| Formula | Case | Functional | Remark | Result |
|---|---|---|---|---|
| H-terminated Si0.5Ge0.5(100)-(2×1) (one H per dimer atom) | reaction MoO2Cl2 → MoO2Cl2* (in which the surface's Ge-Si bond parts), surface cell area 1.22 nm², p = 10 Pa | transition-state theory on rev-vdW-DF2//r²SCAN+rVV10 | this method missed its lab check on sticking probabilities; a spin crossing wasn't calculated; one random arrangement of the alloy; with estimated vibrations | log10 of the rate constant of the reaction from the adsorbed state in s⁻¹ (250 °C) 4.0 |
| TiN(111), with a full layer of F in the places of the next N versus amorphous SiO2 with 4.1 OH per nm² | initial uptake of MoOCl4 with no inhibitor, precursor at 10 Pa | transition-state theory on optB88-vdW//r²SCAN+rVV10 (no better than guessing on published processes) | r2SCAN+rVV10 missed its lab check on sticking probabilities; first steps on ideal surfaces, not a film's selectivity; one patch of a glass that a learned potential made; the limits are for a further step that takes 1 s or no time; the slab has a lower form; this approach missed its lab check on selectivity | lower limit of log10 of the uptake rate on F-covered TiN over that on SiO2 (550 °C) -2.1; upper limit of log10 of the uptake rate on F-covered TiN over that on SiO2 (550 °C) 0.0 |
| α-cristobalite SiO2(101) surface with 4.9 Cl atoms per nm² | reaction Mo(PhEt)2 → Mo(PhEt)* + PhEt (Mo(PhEt)2 = bis(ethylbenzene)molybdenum), cell footprint 1.63 nm² | optB88-vdW//r²SCAN+rVV10 | r2SCAN+rVV10 missed its lab check on barriers; a higher saddle may lie on the way; a lower path may exist | activation barrier (from the adsorbed state) 2.42 eV; transition-state energy (relative to the separated reactants) 1.54 eV |
| bare (111) face of copper | (2,4-dimethylpentadienyl)(ethylcyclopentadienyl)ruthenium adsorbed on a full inhibitor layer of acetic acid (bound by AcOH → C2H3O2* + ½ H2; 6.7 per nm²), surface cell area 1.48 nm², p = 10 Pa | transition-state theory on optB88-vdW//r²SCAN+rVV10 | not checked against measurements; with estimated vibrations | log10 of the equilibrium fractional coverage by the intact molecule, ignoring reactions (250 °C) -10.3 |
| amorphous HfO2 with 6.7 OH per nm² | tetrakis(dimethylamido)hafnium adsorbed on a full inhibitor layer of CF3C2H4SH (bound by CF3C2H4SH + OH* → C3H4SF3* + H2O; 3.3 per nm²), less one molecule per cell,, 1.19 nm² cell | r²SCAN+rVV10 | one patch of a glass that a learned potential made | shortest distance from the molecule's N to the surface's H 1.85 Å; shortest distance from the molecule's Hf to the surface's O 2.39 Å; height of the precursor's Hf above the undisturbed layer's top heavy atom -0.4 Å; net Bader charge of the adsorbed molecule 0.07 e |
| bare (111) face of iridium | inhibitor layer of butanethiol (bound by BuSH → C4H9S* + ½ H2), cell footprint 1.59 nm² | rev-vdW-DF2//r²SCAN+rVV10 | r2SCAN+rVV10 missed its lab check on layers' densities and losses | saturation coverage (until sites run out or further molecules gain over 1.9 eV less than the first) 6.3 molecules per nm² |
| bare (110) face of tungsten | reaction Mo(NtBu)2(NMe2)2 → Mo(NtBu)(NMe2)2* + NtBu* (Mo(NtBu)2(NMe2)2 = bis(tert-butylimido)bis(dimethylamido)molybdenum) at a full inhibitor layer of aniline (bound by aniline → C6H6N* + ½ H2; 2.7 per nm²), less one molecule per cell,, cell footprint 1.48 nm² | rev-vdW-DF2//r²SCAN+rVV10 | not checked against measurements; from a constrained structure, not a true saddle | transition-state energy (relative to the separated reactants) 1.47 eV; activation barrier (from the adsorbed state) 2.51 eV; shift of the transition-state energy by the inhibitor (inhibited less uninhibited surface, each at its best site) 5.93 eV |
| bare tetragonal W2N(001), of the β-Mo2N type | reaction HfCl4 → HfCl3* + Cl* at a full inhibitor layer of (dimethylamino)trimethylsilane (bound by SiMe3(NMe2) → SiC5H14N* + ½ H2; 2.0 per nm²), less one molecule per cell,, 1.46 nm² cell | rev-vdW-DF2//r²SCAN+rVV10 | not checked against measurements; its electronic state is in doubt; the slab has a lower form | transition-state energy (relative to the separated reactants) -2.77 eV; activation barrier (from the adsorbed state) 0.35 eV; shift of the transition-state energy by the inhibitor (inhibited less uninhibited surface, each at its best site) 0.40 eV; reaction energy (from the separated reactants to the adsorbed products) -2.84 eV |
| pristine (100) surface of TiN | reaction LaCp3 → La(C5H5)2* + C5H5* (LaCp3 = tris(cyclopentadienyl)lanthanum) at a full inhibitor layer of aniline (bound by aniline → C6H6N* + ½ H2; 4.5 per nm²), cell footprint 1.78 nm² | r²SCAN+rVV10 | not checked against measurements; a surface atom is drawn up, over an unknown barrier; from a constrained structure, not a true saddle | transition-state energy (relative to the separated reactants) 7.16 eV; shift of the transition-state energy by the inhibitor (inhibited less uninhibited surface, each at its best site) 7.93 eV |
| OH-terminated hexagonal La2O3(0001) at a coverage of 10.0 OH nm⁻² | reaction HfCl4 → HfCl3* + Cl* at a full inhibitor layer of butanethiol (bound by BuSH + OH* → C4H9S* + H2O; 5.8 per nm²), cell footprint 1.20 nm² | r²SCAN+rVV10 | an unconfirmed saddle; the inhibitors move aside, over an unknown barrier; the slab has a lower form; the surface has many forms, and lower ones may exist | reacting Hf-O distance at the transition state 2.87 Å; reacting Cl-La distance at the transition state 3.28 Å; reacting Hf-Cl distance at the transition state 2.62 Å; reacting O-La distance at the transition state 2.65 Å |
| Mo(110), with half a layer of O in threefold hollows (2×1) versus amorphous Si3N4 with 4.3 NH2 and 4.3 NH per nm² | initial uptake of MoF6 with no inhibitor, precursor gas at 10 Pa | transition-state theory on rev-vdW-DF2//r²SCAN+rVV10 (no better than guessing on published processes) | this method missed its lab check on sticking probabilities; first steps on ideal surfaces, not a film's selectivity; one patch of a glass that a learned potential made; the limits are for a further step that takes 1 s or no time; the slab has a lower form; this approach missed its lab check on selectivity; uptake on O-covered Mo may be too high | lower limit of log10 of the uptake rate on O-covered Mo over that on Si3N4 (400 °C) 0.2; lower limit of log10 of the uptake rate on O-covered Mo over that on Si3N4 (550 °C) -1.7; upper limit of log10 of the uptake rate on O-covered Mo over that on Si3N4 (400 °C) 2.9; upper limit of log10 of the uptake rate on O-covered Mo over that on Si3N4 (550 °C) 3.3 |
| β-Si3N4(0001) with 6.0 OH and 6.0 NH per nm² | reaction O-H* + Mo(PhEt)2 → O-Mo(PhEt)(PhEt·H)* (Mo(PhEt)2 = bis(ethylbenzene)molybdenum), 1.50 nm² cell, gas at 10 Pa | transition-state theory on optB88-vdW//r²SCAN+rVV10 | r2SCAN+rVV10 missed its lab check on sticking probabilities; a lower path may exist; the product can fall back, so it assumes a further step that takes 1 s; the slab has a lower form | log10 of the net rate per site in s⁻¹, ignoring competing reactions (150 °C) -9.5; log10 of the net rate per site in s⁻¹, ignoring competing reactions (250 °C) -10.6; log10 of the net rate per site in s⁻¹, ignoring competing reactions (350 °C) -11.3; log10 of the net rate per site in s⁻¹, ignoring competing reactions (450 °C) -11.8 |